Simulation summary

We ran DFT (r2SCAN) on CaW2Al4 [I4/mmm] and found that its density is 7.11 g/cm³, its energy above competing phases is 46 meV/atom, its cohesive energy is 4.83 eV/atom and its states at Fermi level is 0.51 per eV per atom.
When Gd2Mo4O15 [P-1] is calculated with r²SCAN+U, the density is 4.88 g/cm³ and the energy above competing phases is 1 meV/atom.
When La4SiO2 [No. 63] is calculated with DFT (r2SCAN), the density is 6.44 g/cm³, the energy above competing phases is 58 meV/atom, the cohesive energy is 5.68 eV/atom and the states at Fermi level is 0.38 per eV per atom.
When Ag2Br3 [R-3c] is calculated with r²SCAN+rVV10, the density is 5.87 g/cm³, the energy above competing phases is 20 meV/atom, the cohesive energy is 2.51 eV/atom and the states at Fermi level is 1.24 per eV per atom.
When CsLaSe2 [No. 166] is calculated with DFT (r2SCAN), the density is 4.89 g/cm³, the energy above competing phases is -117 meV/atom and the cohesive energy is 4.51 eV/atom.
When ordered Mg0.5Cd0.5Te0.75Se0.25 [No. 5] is calculated with r²SCAN+rVV10, the density is 4.75 g/cm³, the energy above competing phases is 42 meV/atom and the cohesive energy is 2.91 eV/atom.
We ran DFT (r2SCAN) on La2Cu2Sn [Cmmm] and found that its density is 7.16 g/cm³, its energy above competing phases is 53 meV/atom, its cohesive energy is 4.25 eV/atom and its states at Fermi level is 0.70 per eV per atom.
We ran vdW-DF-cx on hexagonal Al4SiC4 and found that its density is 3.00 g/cm³ and its energy above competing phases is 49 meV/atom. In the lab, it shows a density of 3.03 g/cm³ (hexagonal).